DFT results

Crystal  Space group  Case  Functional  Remark  Result  expt.
ZrAu2Ga (1 1 0) surface  Fm-3m  9.3 Å film  PET-MAD-S 1.6 (machine-learned potential)  -  E_surf 1.1 J/m2  -
Nb7Mo  I4/mmm  Re_Mo defect, 1 in 4  r2SCAN  -  lattice parameter a 4.627 Å; c-axis lattice parameter 13.14 Å; ⟨dNN⟩ (dopant site, 8-fold coordination) 2.806 Å; change in average atomic volume -0.295 %  -
GaBNP  C2/m  two-dimensional (2D) nanosheet, 1 layer  SevenNet-l3i5+D3(BJ) (machine-learned potential)  -  cleavage energy Ecl 0.7 J/m2  -
Ca3PdGa3Ge2  P-62m  -  MACE-MPA-0 (machine-learned potential)  -  single-crystal elastic constant C44 42.76 GPa; Voigt-Reuss-Hill Poisson ratio ν_VRH 0.258; polycrystalline longitudinal elastic wave velocity vl 4.298 km/s; speed of sound (shear waves, polycrystal) 2.456 km/s; Debye temperature ΘD from the average sound velocity 294.7 K  -
TiAu2Zn2 (0 1 0) surface  Cmcm  8.6 Å film  PET-OMAD-S (machine-learned potential)  -  E_surf 1.2 J/m2  -
V6MoAl  Amm2  Si_Al defect, 1 in 4  PBEsol  -  density of states within about 0.4 eV of the Fermi energy 1.065 states/eV per atom  -
CaCu2O4  I4_1/a  Zn_Cu defect, 1 in 8  HSE12  -  theoretical widest DOS gap near the Fermi level EF 1.711 eV; theoretical HOMO-LUMO gap 1.711 eV; total spin moment ms of the cell 1 Bohr magnetons; largest local magnetic moment (spin contribution) 0.203 Bohr magnetons  -
ordered Mg1.5Cd0.5SnO4  Imm2  neutral V_O defect (next to 1 Cd, 1 Mg and 2 Sn), 28-atom cell  HSE06  -  mean radial shift ⟨Δr⟩ of the defect's first neighbours (negative if inward) -0.099 Å; maximum displacement of a host atom from its unrelaxed position 0.438 Å  -
BaCaIr2N2  P-4m2  neutral Ir interstitial, 24-atom cell, from the pure elements  r2SCAN  doubtful  defect formation energy 3.5 eV  -
Ca4ZnSn2  R-3m  -  r2SCAN  -  lattice parameter a 5.335 Å; c-axis lattice parameter 26.08 Å  -
ZrSn2Se6  P-3m1  Sb_Se defect (site 3 of 3), 1 in 24  PET-OMat-S+D3(BJ) (machine-learned potential)  -  substitution energy E_sub 1.4 eV  -
ZrNb3CN3  P3m1  P_N defect (site 1 of 3), 1 in 12  r2SCAN  -  substitution energy E_sub 3.0 eV  -
BaMgAu2Zn (1 0 0) surface  I-4m2  8.7 Å film  HISS  doubtful  density of states within about 0.2 eV of the Fermi energy 0.483 states/eV per atom  -
LaYGa2Al2 (11-20) surface  P-3m1  8.6 Å film  r2SCAN  -  E_surf 1.3 J/m2  -
ordered Zr0.5Ti0.5Te2  P2/m  Bi_Te defect (next to 1 Ti and 2 Zr), 1 in 16  v2-sregTM  -  density of states within about 0.4 eV of the Fermi energy 0.455 states/eV per atom  -
hR24-tungsten triboride  R-3m  C_B defect, 1 in 24  PBEsol  -  substitution energy E_sub 1.4 eV  -
SiC2N4  Pn-3m  Ru_Si defect, 1 in 8  OFR2  -  theoretical widest DOS gap near the Fermi level EF 2.445 eV; theoretical HOMO-LUMO gap 0.935 eV  -
ordered In0.75Ga0.25Te0.75Se0.25  Cm  -  r2SCAN  -  enthalpy of formation -0.4 eV atom⁻¹  -
orthorhombic gallium(III) selenide  Imm2  -  HSE06  -  theoretical widest DOS gap near the Fermi level EF 1.648 eV; theoretical HOMO-LUMO gap 1.648 eV  Ga2Se3 (β, Cc): band gap = 1.98 eV (300 K, indirect, optical absorption)
Ca6AgGa5 (0 1 0) surface  Cmmm  23.0 Å film  LDA  -  work function Φ 3.4 eV  -
SrMgAuAg  R3m  -  r2SCAN  -  density of states within about 0.2 eV of the Fermi energy 0.431 states/eV per atom; average Fermi velocity 7.796 10⁵ m/s  -
Ta2Mo4C5  P1  -  r²SCAN+rVV10  -  volume 11 A^3/atom  -
Rb2SrZn2S4  C2/m  -  PBEsol  -  electron effective mass 0.27 m₀  -
Ni6SnTe2  I4mm  (100) surface, 5.6 Å film  r2SCAN  -  avg. NN distance rNN 2.464 Å; distance between the top and bottom atomic planes of the slab 4.574 Å; shortest nearest-neighbor distance 2.345 Å  -